Simulation summary

ordered KMgP0.5As0.5 in No. 99
functional: r2SCAN
formation energy: -0.83 eV per atom

ordered Ga0.25Al0.75P0.75Sb0.25 in No. 8
functional: LDA
remark: doubtful: it includes the strain energy of another functional's geometry
formation energy: -0.36 eV per atom

InAsSnS in No. 160
functional: PET-OMat-S (machine-learned potential)
formation energy: -0.21 eV per atom

SbGa3P4 in No. 156
functional: PET-OMat-S (machine-learned potential)
formation energy: -0.16 eV per atom

AlBiS2 in No. 15
functional: r2SCAN
formation energy: -0.89 eV per atom

Ba3La4O9 in No. 148
functional: SCAN+rVV10
remark: doubtful: it includes the strain energy of another functional's geometry
formation energy: -3.41 eV per atom

SrOCl in No. 12
functional: rVV10
formation energy: -2.41 eV per atom

TaVMoRu in No. 99
functional: HSE06
formation energy: -0.40 eV per atom

K2AgSb in No. 63
functional: PET-OMat-S+D3(BJ) (machine-learned potential)
formation energy: -0.38 eV per atom

LiYSeTe in R3m
functional: HSE06
remark: doubtful: it includes the strain energy of another functional's geometry
formation energy: -1.71 eV per atom

HfVTi2N4 in No. 65
functional: HSE06
remark: doubtful: it includes the strain energy of another functional's geometry
formation energy: -1.59 eV per atom

BaSrLa2Au8 in Immm
functional: BEEF-vdW
formation energy: -0.80 eV per atom